DFT results

DFT-r2SCAN run on aluminum (Fm-3m), under negative hydrostatic pressure finished: minimum Al–Al distance at maximum stress among atoms that are neighbors in the unstrained crystal = 3.16 Å, longest Al–Al bond length at peak stress (bonds as defined in the unstrained crystal) = 3.16 Å